Task: estimate the MEAM (force field) result for MnFeCo2Ni4 in Pmm2 (+0.75% (001) biaxial strain).
Answer: strain energy per atom 0.967 meV/atom and mean in-plane normal stress in the tension-positive convention 1.812 GPa

Task: estimate the PET-MAD-S 1.6 (machine-learned potential) result for In4GaAlP6 in Cm (-1.5% uniaxial strain parallel to [100]).
Answer: strain energy per atom 1.149 meV/atom and σ_uniaxial (tensile > 0) -1.012 GPa

Task: estimate the PBEsol result for La2FeCoO6 in P-1 (+4.5% uniaxial strain along [100], other dimensions held).
Answer: magnetization M 0.50 μB per atom

Task: estimate the PBE result for ReCoB in Pnma.
Answer: largest on-site spin moment 0.000 Bohr magnetons

Q: What does PBE give for VMo4 in Fmmm (uniaxial ε_[100] = -4.5%, ε⊥ = 0)?
A: The calculated E_gap is 0.00 eV.

Q: What does PBEsol give for InAlN2 in P3m1 (+3% uniaxial strain along [0001])?
A: The a-axis lattice constant is 3.287 Å, the unit-cell parameter c is 11.17 Å, the ρ_calc is 5.397 g/cm3, the avg. NN distance rNN is 1.988 Å, the minimum distance from N to its nearest neighbors is 1.893 Å and the first-shell N bond distance (max.) is 2.214 Å.

Q: What does PBEsol give for corundum-type In2O3 in R-3c (+2.25% uniaxial strain along [11-20], other dimensions held) (remark: doubtful)?
A: The strain energy per atom is 5.186 meV/atom.

Q: What does WC give for LuYCo4 in F-43m (without spin polarization) (remark: doubtful: it includes the strain energy of another functional's geometry)?
A: The total energy with respect to the ferromagnetically initialised solution is 12.25 meV per Co atom.

Q: What does HSEsol give for cubic BaTiO3?
A: The calculated E_gap is 3.15 eV.
Experimentally, it has a band gap of 3.41 eV (thermal gap from high-temperature equilibrium conductivity (above 600 C), conductivity minimum vs PO2).

Task: estimate the LDA+U result for Ba2CaTi3O9 in P-3m1 (constrained to the Ba2SrTi3O9 lattice).
Answer: electron band mass 0.62 m_0

Q: What does r2SCAN give for Ti2CN in P4/mmm (-1% uniaxial strain parallel to [100])?
A: The Fermi-level density of states is 0.301 states/eV per atom, the avg. Fermi velocity vF is 6.307 10⁵ m/s, the strain energy per atom is 1.562 meV/atom and the σ_uniaxial (tensile > 0) is -5.176 GPa.

Q: What does PBE+D3(BJ) give for HfPtS2Se2 in Pm (remark: doubtful)?
A: The direction-averaged optical dielectric constant is 15.08 and the n_avg (long-wavelength limit, mean over directions) is 3.883.